First-principles data

At the PBEsol level, NiSbO$_4$ in #109 shows a density of states within about 0.4 eV of the Fermi level of 0.273 states/eV per atom, a spin polarisation near the Fermi level of -1.87 % and a largest spin moment on one atom of 0.805 μB.
According to rev-vdW-DF2, a (010) slab of TaRhP in #62 (slab thickness = 7.5 Å) has a density of states within about 0.2 eV of the Fermi level of 0.700 states/eV per atom.
At the PBEsol level, the (110) surface of Ti2TaNbC4 in P4mm (4.4 Å film) shows a surface energy of 2.02 J/m².
At the PET-OMat-S (machine-learned potential) level, Y$_3$LuS$_4$Te$_2$ in #5 shows a volume of 29.9 Å³ per atom.
At the GAM level, MoInO$_4$ in #65 shows a net magnetic moment of 0.17 μB per atom.
At the PBEsol level, the (100) surface of BaGa in I4/mmm (11.0 Å film) (remark: doubtful) shows a density of states within about 0.2 eV of the Fermi level of 1.007 states/eV per atom.
According to HSE06, a substitutional Te impurity at the Se site ($\mathrm{Te_{Se}}$) (site 2 of 3) in a sheet of Mo$_2$SSe$_3$ (1 in every 18 substituted) (remark: doubtful) has an electron affinity of 4.03 eV.
At the r2SCAN+rVV10 level, a (010) slab of Ga$_3$BNAs$_3$ in #8 (slab thickness = 7.3 Å) (remark: doubtful: it includes the strain energy of another functional's geometry) shows a surface energy of 0.47 J/m².
According to HSE06, Sr4Cu4Si3Ge5 in Cm has a computed band gap of 0.00 eV.
At the LDA level, a (10-10) slab of Y$_2$Ni$_3$Cu in #194 (slab thickness = 4.4 Å) (remark: doubtful: it includes the strain energy of another functional's geometry) shows a surface energy of 1.62 J/m².
At the r2SCAN level, a (11-20) slab of FeCo$_2$Ni in #160 (slab thickness = 3.7 Å) shows a computed band gap of 0.00 eV.
According to r2SCAN, Na substituting for Mg in MgTe in F-43m (1 in 16) has a lattice constant a of 6.493 Å, a mean distance from the doped site to its 4 nearest neighbours of 3.000 Å and a change in volume per atom of 1.304 %.